PBEsol predicts that orthorhombic Co-Ni-Al compound Co5NiAl6 (Cmmm, #65) has an average DOS within approximately ±0.4 eV of the Fermi level of 0.562 states/eV per atom.
r2SCAN+D3(BJ) predicts that TaSn3S2Se6 (P3m1) (at 3 GPa) has an average DOS within approximately ±0.4 eV of the Fermi level of 0.187 states/eV per atom.